Simulation summary

## Nb4Te4SeS (space group Cm), 1 + 1 superlattice
r2SCAN meta-GGA results
mean distance from Se to its 4 nearest neighbours: 2.676 Å
mean distance from S to its 4 nearest neighbours: 2.563 Å

## Mg3ZnSeSTe2 (space group Pm), 2 + 2 superlattice
HSE06 hybrid DFT results
mean distance from Se to its 4 nearest neighbours: 2.581 Å
mean distance from S to its 4 nearest neighbours: 2.488 Å

## monoclinic Cu4TiGeSe3S3 (space group Cm), superlattice, 1/1 stacking
r2SCAN meta-GGA results
mean distance from Se to its 4 nearest neighbours: 2.414 Å
mean distance from S to its 4 nearest neighbours: 2.292 Å